Computed values

gaseous Ti(NH2)(NMe2)2, name: amidobis(dimethylamido)titanium by G0W0@ωB97X-D3(BJ)//ωB97X-D3(BJ) (remark: not checked against measurements) => binding energy of occupied level 13 (counted from the highest, with levels of like energy grouped) 15.3 eV, binding energy of occupied level 14 (counted from the highest, with levels of like energy grouped) 15.7 eV, binding energy of occupied level 15 (counted from the highest, with levels of like energy grouped) 15.8 eV, binding energy of occupied level 16 (counted from the highest, with levels of like energy grouped) 19.7 eV, binding energy of occupied level 17 (counted from the highest, with levels of like energy grouped) 22.7 eV, binding energy of occupied level 18 (counted from the highest, with levels of like energy grouped) 25.3 eV
gaseous In(O2CH)2, name: bis(formato)indium by G0W0@ωB97X-D3(BJ)//ωB97X-D3(BJ) (remark: not checked against measurements) => binding energy of occupied level 13 (counted from the highest, with levels of like energy grouped) 20.4 eV, binding energy of occupied level 14 (counted from the highest, with levels of like energy grouped) 20.7 eV, binding energy of occupied level 15 (counted from the highest, with levels of like energy grouped) 25.3 eV, binding energy of occupied level 16 (counted from the highest, with levels of like energy grouped) 30.8 eV, binding energy of occupied level 17 (counted from the highest, with levels of like energy grouped) 33.8 eV
gaseous Si(OtBu)3, name: tris(tert-butoxo)silicon by G0W0@ωB97X-D3(BJ)//ωB97X-D3(BJ) (remark: not checked against measurements) => binding energy of occupied level 13 (counted from the highest, with levels of like energy grouped) 14.2 eV, binding energy of occupied level 14 (counted from the highest, with levels of like energy grouped) 14.6 eV, binding energy of occupied level 15 (counted from the highest, with levels of like energy grouped) 15.4 eV, binding energy of occupied level 16 (counted from the highest, with levels of like energy grouped) 15.5 eV, binding energy of occupied level 17 (counted from the highest, with levels of like energy grouped) 16.1 eV, binding energy of occupied level 18 (counted from the highest, with levels of like energy grouped) 16.6 eV